First-principles data

According to DFT-PBEsol, SrSiSO6 (P312) has a mean atomic volume of 11.0 A^3/atom.